Computed values

## YbAuCd [Pnma]
r²SCAN results
CIE L*: 82
a* value: 4
yellowness (b*): -1
chroma C*: 4

## NaCuS4O14 [P21/c]
r²SCAN results
convex hull distance ΔE_hull: 16 meV/atom
crystal binding energy relative to isolated atoms: 4.12 eV per atom
calculated density: 2.61 g/cc

## ScRuPtSn [I-4m2]
r²SCAN results
incompressibility: 177 GPa

## Cu2GaAlS4 [I-42m]
r²SCAN results
valence-band hole effective mass within the ab plane: 0.94 m0
c-axis hole effective mass: 1.1 m0

## PbIn4S7 [Pmn21]
r2SCAN+rVV10 results
average Pb Bader charge: 1.11 e
average In Bader charge: 1.33 e
average S Bader charge: -0.92 e

## InCrWO6 [P-31c]
HSE results
calculated smallest direct gap: 3.18 eV
calculated energy gap including spin-orbit interaction: 3.12 eV

## AgNpTiS4 [Imma]
r²SCAN results
calculated energy gap including spin-orbit interaction: 0.00 eV

## MgGa2Te4 [R-3m]
HSE results
calculated smallest direct gap: 0.64 eV
calculated energy gap including spin-orbit interaction: 0.36 eV
calculated spin-orbit-corrected direct band-gap energy: 0.36 eV

## ScHfZr4Ge4 [P4/m]
r²SCAN results
average Sc Bader charge: 1.33 e
average Hf Bader charge: 0.86 e
average Zr Bader charge: 1.17 e
average Ge Bader charge: -1.71 e

## HfTiGe4 [Amm2]
r²SCAN results
zz component of the Hf electric-field-gradient tensor in its principal axis system: 4.57 ×10²¹ V/m²
EFG asymmetry parameter η at the Hf site: 0.74
absolute value of the nuclear quadrupole coupling constant of hafnium: 372 MHz
highest-frequency Hf NQR line: 75.1 MHz
zz component of the Ti electric-field-gradient tensor in its principal axis system: 0.47 ×10²¹ V/m²
EFG asymmetry parameter η at the Ti site: 0.68

## NaGdF4 [I41/amd]
HSE results
calculated smallest direct gap: 9.02 eV

## Ba4Ru2WO12 [R3m]
HSE results
calculated energy gap: 1.84 eV